DFT results

r2SCAN gives Sr$_{2}$PI in R$\bar{3}$m a formation energy per atom of -1.7 eV/atom. r2SCAN gives AgMgPS$_{4}$ in Pna2$_{1}$ a formation energy per atom of -0.7 eV/atom. r2SCAN+rVV10 predicts that InP$_{6}$N$_{11}$ in C2/m has a formation energy per atom of -0.5 eV/atom. r2SCAN gives DyRuSi2 in P21/m a formation energy per atom of -0.9 eV/atom. r2SCAN+U predicts that K$_{2}$Ba(VO)$_{2}$(P$_{2}$O$_{7}$)$_{2}$ in Cm has a formation energy per atom of -2.6 eV/atom. r2SCAN gives K$_{8}$Ba$_{7}$Nb$_{8}$TeS$_{32}$ in P1 a formation energy per atom of -1.6 eV/atom. r2SCAN predicts that NaPd$_{7}$ in P6$_{3}$/mmc has a formation energy per atom of 0.0 eV/atom. r2SCAN predicts that Y$_{5}$GaS$_{4}$ in I4/m has a formation energy per atom of -2.0 eV/atom. r2SCAN+rVV10 predicts that Mg$_{2}$HfSn$_{2}$Se$_{8}$ in P2$_{1}$ has a formation energy per atom of -1.0 eV/atom. r2SCAN predicts that Ba$_{5}$Cu$_{2}$Cr$_{2}$O$_{7}$Te$_{2}$ in I4/mmm has a formation energy per atom of -2.2 eV/atom. r2SCAN+rVV10 gives BaSrTaWO$_{3}$N$_{3}$ in Cc a formation energy per atom of -2.1 eV/atom. r2SCAN predicts that H$_{2}$Si$_{2}$C$_{2}$O in P$\bar{3}$m1 has a formation energy per atom of -0.8 eV/atom. r2SCAN+rVV10 predicts that Cs$_{2}$RbCuWSeS$_{4}$ in P2$_{1}$/m has a formation energy per atom of -1.1 eV/atom. r2SCAN+rVV10 gives K$_{2}$V$_{2}$Mo$_{2}$SiO$_{12}$ in P2$_{1}$2$_{1}$2$_{1}$ a formation energy per atom of -2.5 eV/atom. r2SCANh predicts that TlMg$_{11}$Se$_{4}$S$_{8}$ in P1 has a formation energy per atom of -1.5 eV/atom. r2SCAN gives Li2Pt2Ti2O9 in P-3c1 a formation energy per atom of -2.0 eV/atom.